GaSe, free-standing 2D crystal, +1.6% biaxial strain in its plane | PBE0@PBE | electron affinity χ: 3.4 eV